Simulation summary

At the DFT-LDA level, neutral antisite Ga on the B sublattice (Ga_B) in GaBP2 (No. 160) (28-atom simulation cell, with respect to the elemental phases) (remark: doubtful: it includes the strain energy of another functional's geometry) shows a formation energy of -0.75 eV.
According to PET-OMAD-S (machine-learned potential), InGaS3 (R3c) has an elastic constant C44 of 15.81 GPa, a Poisson's ratio (Hill average) of 0.352, a longitudinal speed of sound in a polycrystal of 4.932 km/s, a transverse speed of sound in a polycrystal of 2.359 km/s and an elastic Debye temperature of 291.4 K.
According to PBE+D3(BJ), skippenite (Bi2Se2Te) (No. 166) has a formation energy of -0.32 eV/atom. Experimentally, it has a formation enthalpy of -128 kJ/mol, or -0.265 eV/atom.
At the DFT (PBEsol) level, neutral antisite Co on the Mo sublattice (Co_Mo) in TaMoCo4 (No. 216) (cell size N_atoms = 24) shows a mean outward shift of the defect site's first shell of neighbours of -0.027 Å and a largest shift of a host atom of 0.112 Å.
According to DFT-LDA, a (11-20) slab of Ga2AlP3 (No. 156) (thickness t = 5.8 Å) (remark: doubtful: it includes the strain energy of another functional's geometry) has a surface energy of 1.11 J/m2.
According to PBE0@PBE, W2SSeTe2 (No. 156) has a calculated widest gap near the Fermi level of 1.588 eV and a calculated gap between filled and empty levels of 1.588 eV.
At the HSE06 hybrid DFT level, a nanosheet of arsenic triiodide shows an ionization energy of 6.61 eV.
At the DFT-LDA level, a (100) slab of ordered Cd0.2Zn0.8Se (No. 119) (thickness t = 4.0 Å) shows a surface energy of 0.43 J/m2.